DFT results

## SrTiO2 [P4/mmm]
r2SCAN+U results
average volume per atom: 14.1 Å³/atom

## CoMn2S3 [Cmc21]
r2SCAN+rVV10 results
average volume per atom: 20.0 Å³/atom